r²SCAN with spin–orbit coupling gives TaNiGe in Pnma (r2SCAN cell and atomic positions, with c > a > b) a ⟨vF⟩ of 3.17 ×10⁵ m/s.
r²SCAN+rVV10 gives the reaction [C4H7O2]* + Hf(NMe2)4 → NMe2* + [C4H7O2]Hf(NMe2)3 (Hf(NMe2)4 = tetrakis(dimethylamido)hafnium) at a full inhibitor layer of butanoic acid (bound by nPrCOOH + OH* → C4H7O2* + H2O; 3.4 per nm²) on amorphous SiO2 with 4.1 OH per nm² (1.45 nm² cell) (remark: an unconfirmed saddle; one patch of a glass that a learned potential made; the slab has a lower form) a d(Hf–O) of the reacting pair at the TS of 3.57 angstrom, a d(N–Si) of the reacting pair at the TS of 2.74 angstrom, a d(Hf–N) of the reacting pair at the TS of 2.18 angstrom and a d(O–Si) of the reacting pair at the TS of 1.66 angstrom.